Simulation summary

At the PBEsol level, O_S–Cl_S in 2H-molybdenum disulphide (space group P63/mmc) (2H polytype, at the measured lattice, charge +1, C3v symmetry) shows a mean separation of the defect's oxygen atom from 3 neighbouring molybdenum atoms of 2.048 angstrom.